Calculated properties

- MgZnSiO4 (Imma), ion: Mn2+, site: Mg: r²SCAN+U, scaled to measurement energy of Mn²⁺'s emission from r2SCAN+U 1.51 eV